DFT-PBEsol predicts that Sn_Ti in γ-titanium aluminide (1 of 16 replaced) has a density of states within about 0.4 eV of the Fermi energy of 0.825 states/eV per atom. rMS-RPBEl predicts that monoclinic Nb₂Ni₇ (space group C2/m, no. 12) (remark: doubtful: it includes the strain energy of another functional's geometry) has a heat of formation of -0.27 eV per atom. DFT-PBEsol gives cubic Laves phase ZrMo₂ a density of states within about 0.4 eV of the Fermi energy of 0.626 states/eV per atom. hybrid DFT (HSE06) predicts that a (112̄0)-oriented trigonal CaMg₂PBi surface (space group P3m1, no. 156) (t_film = 4.5 Å) has an electron affinity χ of 2.92 eV. BEEF-vdW gives a (112̄0)-oriented trigonal Mg₂YAs₂ surface (space group P3̄m1, no. 164) (t_film = 10.7 Å) a work function of 3.59 eV. SG4 gives V_As⁰ in rhombohedral Ca₂Rh₃As (space group R3̄m, no. 166) (24-atom supercell, elemental reference states) (remark: doubtful: it includes the strain energy of another functional's geometry) an energy of formation of 4.20 eV. DFT (r2SCAN) predicts that the (001) surface of Rh2B (space group Pnnm) (9.4 Å film) has a density of states within about 0.2 eV of the Fermi energy of 0.987 states/eV per atom. hybrid DFT (HSE06) predicts that a (110)-oriented monoclinic Pb₂Ti₃O₈ surface (space group C2/m, no. 12) (t_film = 10.6 Å) has a calculated Eg of 3.83 eV. TM gives Au_Pt (next to 6 Te) in mitrofanovite Pt₃Te₄ (space group R3̄m, no. 166) (1 of 12 replaced) a density of states within about 0.4 eV of the Fermi energy of 0.380 states/eV per atom. hybrid DFT (HSE06) gives V_Sc⁰ (next to 4 Ag and 9 Sc) in tetragonal Sc₄RuAg (space group P4/mmm, no. 123) (24-atom supercell, elemental reference states) (remark: doubtful: it includes the strain energy of another functional's geometry) an energy of formation of 1.61 eV. r2SCAN+D3(BJ) gives a free-standing 2D crystal of monoclinic ordered HfTaS₁.₅Se₂.₅ (space group Pm, no. 6) (1L) (remark: doubtful) a work function of 5.26 eV. DFT-PBEsol predicts that Bᵢ⁰ in tetragonal UCu₄Al₈ (space group I4/mmm, no. 139) (26-site supercell) has a maximum host-atom displacement Δr_max of 0.125 Å. vdW-DF-cx gives Au_Bi⁰ in tetragonal YAuBi₂ (space group P4/mmm, no. 123) (32-site supercell) a density of states within about 0.4 eV of the Fermi energy of 0.451 states/eV per atom. optB88-vdW predicts that In_Ga (12-fold site) in tetragonal LaRhGa₅ (space group P4/mmm, no. 123) (1 of 20 replaced) (remark: doubtful: it includes the strain energy of another functional's geometry) has an energy of substitution of 0.18 eV. DFT-PBEsol predicts that a (001)-oriented monoclinic MgMnF₄ surface (space group C2/c, no. 15) (t_film = 5.5 Å) has an ionisation energy of 5.19 eV. hybrid DFT (HSE06) gives a (100)-oriented orthorhombic V₄NiGa surface (space group Cmmm, no. 65) (t_film = 7.8 Å) a calculated Eg of 0.00 eV. DFT (r2SCAN) gives Mg3Tb (space group Fm-3m) a maximum site-projected spin moment of 5.780 Bohr magnetons. DFT (r2SCAN) gives tetragonal Nb₃Ru₄Cu (space group I4/mmm, no. 139) a density of states within about 0.2 eV of the Fermi energy of 0.294 states/eV per atom. HSEsol predicts that tetragonal MgNi₂Al (space group P4/mmm, no. 123) has a density of states within about 0.2 eV of the Fermi energy of 0.396 states/eV per atom and a ⟨vF⟩ of 6.546 10⁵ m/s. HISS predicts that orthorhombic VPd (space group Pnma, no. 62) has a calculated Eg of 0.00 eV. DFT (r2SCAN) gives the (001) surface of Y3Te2S2 (space group C2/m) (14.4 Å film) a work function of 4.09 eV. DFT (r2SCAN) predicts that a (0001)-oriented hexagonal ordered Sn₀.₅Ge₀.₅ surface (space group P6₃/mmc, no. 194) (H-terminated 14.1 Å slab) has an ionisation energy of 4.54 eV. DFT (r2SCAN) gives V_I⁰ in tetragonal Sr₂CuO₂ClI (space group I4mm, no. 107) (35-atom supercell, elemental reference states) an energy of formation of 1.59 eV. DFT-PBEsol gives tetragonal ordered Hf₀.₅Zr₀.₅TiMnRu (space group P4̄m2, no. 115) a density of states within about 0.4 eV of the Fermi energy of 0.838 states/eV per atom, a degree of spin polarisation around EF of -20.18 %, a maximum site-projected spin moment of 0.394 Bohr magnetons, a MCA energy (positive for easy-axis anisotropy) of 0.004 meV per atom, a MAE per unit volume (positive for easy-axis anisotropy) of 0.042 MJ/m³ and an orbital magnetic moment of the most magnetic element of 0.014 Bohr magnetons. r2SCAN+rVV10 predicts that Sb_S in hexagonal tungsten sulfoselenide (space group P6̄m2, no. 187) (1 of 8 replaced) has an energy of substitution of 2.74 eV. DFT (r2SCAN) gives B_Si (site 6 of 6) in orthorhombic Si₂CGe (space group Pmm2, no. 25) (1 of 24 replaced) an energy of substitution of -0.78 eV. hybrid DFT (HSE06) predicts that orthorhombic Pd₃Cu₃In₂ (space group Pmmm, no. 47) has a density of states within about 0.4 eV of the Fermi energy of 0.258 states/eV per atom. DFT-PBEsol gives Oᵢ⁰ in monoclinic BaSr₂Zn (space group C2/m, no. 12) (32-site supercell) a density of states within about 0.4 eV of the Fermi energy of 0.945 states/eV per atom. hybrid DFT (HSE06) gives InAl2NP2 (space group Imm2) a lattice constant a of 3.764 Å, a cell parameter along the b axis of 11.05 Å, a c of 5.254 Å, a theoretical density of 3.719 g/cm^3, a mean distance to the closest neighbouring atom of 2.096 Å and a shortest interatomic distance of 1.874 Å. AM05 predicts that a neutral Mo vacancy (site 6 of 6) in HfVMo14 (space group Cmmm) (32-atom cell, from the pure elements) (remark: doubtful: it includes the strain energy of another functional's geometry) has an energy of formation of 3.59 eV. DFT (r2SCAN) predicts that In3GaSe4 (space group Pm-3m) has a theoretical density of 6.294 g/cm^3, a mean distance to the closest neighbouring atom of 2.888 Å, a lattice constant a of 5.775 Å, an average distance d_avg from In to the 6 nearest atoms of 2.888 Å and an average distance d_avg from Ga to the 6 nearest atoms of 2.888 Å. DFT (LDA) predicts that La6ZnIn (space group I4/mmm) (remark: doubtful: it includes the strain energy of another functional's geometry) has a heat of formation of -0.17 eV per atom.